Computed values

formula & space group & method & result \\
\hline
Ba2SnO4 & Pbam & r2SCAN meta-GGA & hole mass (harmonic mean over directions) 1.793 m_e \\
MgCaS$_2$ & P4/mmm & mBEEF & hole mass (harmonic mean over directions) 0.547 m_e; energy relative to the R-3m structure 65.22 meV/atom \\
GaIn$_2$Cd$_3$As$_3$S$_3$ & Cm & r2SCAN meta-GGA & hole mass (harmonic mean over directions) 0.130 m_e \\
AlInCuLiTe$_2$S$_2$ & P1 & r²SCAN+SOC & hole mass (harmonic mean over directions) 0.469 m_e; energy of mixing from LiCuInAlTe4 and LiCuInAlS4 in the I-4 structure 29.17 meV/atom \\